Simulation summary

| compound | space group | system | method | formation energy [eV] |
|---|---|---|---|---|
| monoclinic Al$_{45}$V$_7$ | C2/m | neutral vanadium vacancy (Vac$_\text{V}$), site 8j at 0.09 0.33 0.42, V-rich | r2SCAN meta-GGA | 1.85 |